At the HSE level, Mo substituting for Hg in cinnabar-type mercuric selenide (site fraction 1/12) (remark: doubtful: it includes the strain energy of another functional's geometry) shows a substitutional energy of 1.35 eV.
According to DFT-LDA, CrMoAs2 (Pmc21) has a DOS near EF (about ±0.2 eV) of 0.887 states/eV per atom.
At the mTASK level, Br substituting for Se (site 7 of 7) in trigonal HfZr4Se7Te3 (#156) (site fraction 1/21) shows a DOS near EF (about ±0.4 eV) of 0.212 states/eV per atom.
According to SOGGA11, hexagonal Hf2MnO3 (#190) has a volume of 12.0 Å3/atom.
At the optPBE-vdW level, the (010) surface plane of monoclinic Pb5CdSe6 (#12) (19.1 Å thick film) (remark: doubtful: it includes the strain energy of another functional's geometry) shows a surface formation energy of 0.48 J/m2.
According to r2SCAN+rVV10, the (101) surface of Ti4CoGe3 (I4/mcm) (6.6 Å film) has a DOS near EF (about ±0.2 eV) of 0.986 states/eV per atom.
At the DFT-LDA level, a neutral Fe-on-B antisite defect (site 1 of 2) in triclinic Fe2B2O5 (iron pyroborate) (#2) (36 atoms per supercell, pure elements as reference) (remark: doubtful: it includes the strain energy of another functional's geometry) shows a formation energy E_f of 4.84 eV.
At the SevenNet-0 (machine-learned potential) level, monoclinic MgAuBiTe3 (#11) shows a lowest optical phonon frequency at Γ (imaginary shown as negative) of 19.89 cm⁻¹.
According to GGA-PBEsol, tetragonal AgSn2GeAs4 (#121) has a DOS near EF (about ±0.4 eV) of 0.377 states/eV per atom.
At the HSE level, the (010) surface of Cd4HgS4Se (Imm2) (6.3 Å film) shows a calculated bandgap energy of 2.12 eV.
According to GGA-PBEsol, the (110) surface plane of cubic NiCuTe (#216) (4.1 Å thick film) has a surface formation energy of 0.92 J/m2.
According to HSE, Sn substituting for Ga in tetragonal TiIr2Ga (#123) (site fraction 1/8) has a DOS near EF (about ±0.4 eV) of 0.311 states/eV per atom.
According to r²SCAN, the (11-20) surface plane of trigonal Pd2Ni2AgIn5 (#156) (4.4 Å thick film) has a surface formation energy of 0.97 J/m2.
According to BEEF-vdW, rhombohedral Nb2VWC3 (#160) has a DOS near EF (about ±0.2 eV) of 0.347 states/eV per atom.
According to HSE, tetragonal MgScZr (#129) has a DOS near EF (about ±0.2 eV) of 0.661 states/eV per atom.
At the r2SCAN+rVV10 level, a neutral Sb-on-Bi antisite defect (site 1 of 3) in monoclinic Bi3SbSe3Te3 (#8) (calculated in a cell of 30 atoms) shows a calculated maximum bandgap in the neighbourhood of the Fermi energy of 0.504 eV and a calculated HOMO-LUMO gap of 0.504 eV.